Computed values

Crystal; Symmetry; Method; Computed band gap [eV]
Y₂GaTe; Cmcm, #63; PBEsol; 0.00